DFT results

When a substitutional iron impurity at the nickel site in Ir₂CoNi in I4/mmm (1/8 substitution) is calculated with r2SCAN+rVV10, the density of states within about 0.4 eV of the Fermi level is 1.060 states/eV per atom, the spin polarisation near the Fermi level is 6.04 %, the net spin moment of the cell is 34.62 μB and the largest spin moment on one atom is 3.108 μB.
We ran PET-OMat-S (machine-learned potential) on ZrTiAs2 in R3m and found that its shear modulus (Hill average) is 64.30 GPa, its Young's modulus (Hill average) is 162.9 GPa, its elastic constant C11 is 186.4 GPa, its elastic constant C12 is 58.82 GPa, its elastic constant C13 is 93.87 GPa and its elastic constant C33 is 189.1 GPa.